Q: What does r²SCAN give for a neutral aluminum vacancy (site 1 of 3) in AlScN2 (space group P4mm, tetragonal) (48-atom cell, from the pure elements)?
A: The formation enthalpy is 7.15 eV.

Q: What does PET-OMAD-S (machine-learned potential) give for a neutral silver vacancy (next to 4 Ag, 4 Al and 4 Cu) in Al3CuAg4 (space group P2/m, monoclinic) (32-atom cell, from the pure elements)?
A: The formation enthalpy is 0.88 eV.

Q: What does HSE give for a neutral indium-on-silver antisite in Ga2InAg (space group P4/mmm, tetragonal) (32-atom cell, from the pure elements) (remark: doubtful: it includes the strain energy of another functional's geometry)?
A: The formation enthalpy is 0.20 eV.

Task: estimate the GGA-PBEsol result for a neutral Cr-on-Zn antisite (3-fold site) in CrZnSF5 (space group P1) (32-atom cell, from the pure elements).
Answer: formation enthalpy -0.16 eV

Q: What does r2SCAN+SOC give for a neutral helium interstitial in Y5LaAs6 (space group C2/m, monoclinic) (36-atom cell, from the pure elements) (remark: doubtful: it includes the strain energy of another functional's geometry)?
A: The formation enthalpy is 1.65 eV.

Q: What does BLYP give for a neutral fluorine vacancy in ZnVSrF6 (space group P312, trigonal) (27-atom cell, from the pure elements) (remark: doubtful: it includes the strain energy of another functional's geometry)?
A: The formation enthalpy is 4.72 eV.

Q: What does SOGGA11 give for a neutral arsenic-on-zirconium antisite in Ti2ZrHfAs2 (space group I4mm, tetragonal) (30-atom cell, from the pure elements) (remark: doubtful: it includes the strain energy of another functional's geometry)?
A: The formation enthalpy is 3.53 eV.

Task: estimate the HSE result for a neutral W vacancy in W2Mo5 (space group I4/mmm) (35-atom cell, Mo-rich) (remark: doubtful: it includes the strain energy of another functional's geometry).
Answer: formation enthalpy 3.78 eV

Q: What does LDA give for a neutral calcium vacancy in CuCaO2 (space group Cmmm, orthorhombic) (32-atom cell, from the pure elements) (remark: doubtful: it includes the strain energy of another functional's geometry)?
A: The formation enthalpy is 8.62 eV.

Task: estimate the PET-OMat-S (machine-learned potential) result for a neutral native germanium interstitial in NaGeBiTe3 (space group P3m1, trigonal) (24-atom cell, from the pure elements).
Answer: formation enthalpy 2.00 eV

Q: What does GGA-PBEsol give for a neutral titanium vacancy in IrTiSi (space group P31m, trigonal) (27-atom cell, from the pure elements)?
A: The formation enthalpy is 3.02 eV.

Task: estimate the PET-MAD-S 1.6 (machine-learned potential) result for a neutral selenium vacancy (site 3 of 3) in Pt5S4Se6 (space group P-3m1, trigonal) (60-atom cell, from the pure elements) (remark: doubtful: it includes the strain energy of another functional's geometry).
Answer: formation enthalpy 2.23 eV

Q: What does r²SCAN give for a neutral vanadium-on-silicon antisite in VSi2 (space group I4/mmm, tetragonal) (27-atom cell, V-rich)?
A: The formation enthalpy is 0.27 eV.

Task: estimate the GGA-PBEsol result for a neutral Te vacancy (next to 2 Hg and 2 Zn) in Hg3Zn3Se4Te2 (space group Cm) (36-atom cell, from the pure elements).
Answer: formation enthalpy 1.40 eV

Task: estimate the MS1 result for a neutral sulfur vacancy (5-fold site) in ZrBa6S8 (space group Fm-3m, cubic) (30-atom cell, from the pure elements) (remark: doubtful: it includes the strain energy of another functional's geometry).
Answer: formation enthalpy 4.66 eV

Q: What does r²SCAN give for a neutral Ga-on-In antisite (site 1 of 2) in In2Ga5Sb7 (space group P1) (28-atom cell, from the pure elements)?
A: The formation enthalpy is 0.00 eV.

Task: estimate the MACE-MPA-0 (machine-learned potential) result for a neutral selenium vacancy (next to 1 Sn and 2 Ti) in a sheet of Pt2Sn2TiSe10 (30-atom cell, from the pure elements).
Answer: formation enthalpy 0.97 eV

Task: estimate the r²SCAN result for a neutral ruthenium-on-phosphorus antisite (next to 8 Ru and 1 Ti) in Ru3TiP2 (space group Pmc2_1, orthorhombic) (24-atom cell, from the pure elements).
Answer: formation enthalpy 3.57 eV

Task: estimate the r2SCAN+rVV10 result for a neutral Ga-on-In antisite (next to 1 In, 1 S and 2 Se) in In3GaSe2S2 (space group Pm) (32-atom cell, from the pure elements) (remark: doubtful: it includes the strain energy of another functional's geometry).
Answer: formation enthalpy -0.09 eV

Q: What does PET-MAD-S 1.6 (machine-learned potential) give for a neutral aluminum-on-copper antisite in AlCuTi (space group P-6m2, hexagonal) (36-atom cell, from the pure elements)?
A: The formation enthalpy is -0.37 eV.

Task: estimate the HSE result for a neutral copper vacancy in CuScY (space group P4/nmm, tetragonal) (24-atom cell, from the pure elements) (remark: doubtful: it includes the strain energy of another functional's geometry).
Answer: formation enthalpy 1.10 eV

Task: estimate the r²SCAN result for a neutral calcium vacancy in Ni3CaO4 (space group Pm-3n, cubic) (32-atom cell, from the pure elements).
Answer: formation enthalpy 6.56 eV

Q: What does r2SCAN+rVV10 give for a neutral iron vacancy (next to 4 Fe, 3 Ga and 1 Ir) in GaIrFe6 (space group R-3m, rhombohedral) (32-atom cell, from the pure elements)?
A: The formation enthalpy is 1.51 eV.

Q: What does HSE give for a neutral radium-on-calcium antisite in PtCaRa2O6 (space group Fm-3m, cubic) (40-atom cell, from the pure elements) (remark: doubtful: it includes the strain energy of another functional's geometry)?
A: The formation enthalpy is 3.51 eV.

Q: What does r²SCAN give for a neutral oxygen vacancy (site 3 of 4) in Al4BaO7 (space group C2/c, monoclinic) (48-atom cell, from the pure elements)?
A: The formation enthalpy is 6.37 eV.

Task: estimate the r2SCAN+D3(BJ) result for a neutral Cs-on-Ag antisite in Cs2LuAgCl6 (space group Fm-3m) (40-atom cell, from the pure elements).
Answer: formation enthalpy -1.68 eV

Q: What does r²SCAN give for a neutral hafnium vacancy (site 2 of 3) in NbHf6C7 (space group R-3m, rhombohedral) (42-atom cell, from the pure elements)?
A: The formation enthalpy is 9.57 eV.

Task: estimate the PET-OMat-S (machine-learned potential) result for a neutral mercury vacancy in SnHgSrBa (space group F-43m, cubic) (32-atom cell, from the pure elements).
Answer: formation enthalpy 0.79 eV

Task: estimate the GGA-PBEsol result for a neutral tellurium vacancy (next to 4 Zn) in Zn4Hg3CdTe8 (space group Pmm2, orthorhombic) (32-atom cell, from the pure elements).
Answer: formation enthalpy 3.20 eV

Task: estimate the HSE result for a neutral arsenic-on-antimony antisite in In4As3Sb (space group P1, triclinic) (32-atom cell, from the pure elements) (remark: doubtful: it includes the strain energy of another functional's geometry).
Answer: formation enthalpy -0.23 eV

Q: What does GGA-PBEsol give for a neutral copper vacancy (site 1 of 2) in Cu3Pt2 (space group C2/m, monoclinic) (30-atom cell, Pt-rich)?
A: The formation enthalpy is 1.27 eV.

Q: What does r2SCAN+SOC give for a neutral Al-on-Ta antisite (site 2 of 3) in Zr3Ta3Al2C4 (space group P3m1) (36-atom cell, from the pure elements)?
A: The formation enthalpy is 2.14 eV.